First-principles data

With TASK, we obtain for Al substituting for Si near the SiO2/Al0.25Ga0.75N interfaces on both polar faces (interface 1, a-SiO2 on the metal face of Al0.25Ga0.75N(0001), 3.7 Å into the SiO2, site coordinated by 4 O) (remark: one site in one model; shallow levels aren't counted) a stable charge across the gap of Al0.25Ga0.75N of -1 e.
Calculations on a Si dangling bond (backed by three N) with added NH2 near the interface of Si3N4 on the polar faces of Al0.25Ga0.75N (1.0 Å into the amorphous Si3N4 from interface 2, the N face, (000-1), of Al0.25Ga0.75N against Si3N4) with r²SCAN (remark: one site in one model; shallow levels aren't counted; a lower structure may be missing) yield a stable charge across the gap of Al0.25Ga0.75N of 0.00 e.